| crystal | symmetry | case | theory | remark | result |
|---|---|---|---|---|---|
| KAgC2 | P4/mmm | - | rev-vdW-DF2 | - | computed largest energy gap near the Fermi level 2.304 eV; computed energy gap between occupied and unoccupied states 2.304 eV |
| VPt4 (110) | I4/m | film 13.0 angstroms in thickness | BEEF-vdW | - | DOS near EF (about ±0.2 eV) 1.248 states/eV per atom |
| La3Cu2BiO8 | P4mm | - | HSE06 | doubtful: a missing or small moment may come from starting with too little spin, or none | largest atomic spin magnetic moment 0.000 μB |
| TaNb2Ge2 | P4/mbm | As substituting for Ge, 1 in 12 | PET-OMAD-S (machine-learned potential) | - | energy of substitution 0.05 eV |
| NbMoSe4 | C2/m | 2D sheet, 3-layer slab | r2SCAN | - | E_vac − EF 5.69 eV |
| Cd2HgS3 | P3m1 | (11-20) surface, 8.3 Å film | SCAN | doubtful: it includes the strain energy of another functional's geometry | surface energy σ 0.37 J m-2 |
| BaSrSnS4 | P2_1/m | - | PBEsol | - | cell volume per atom 27.5 A^3/atom |
| RbHgBr3 | C2/m | - | PBEsol | - | low-frequency dielectric constant 7.5 |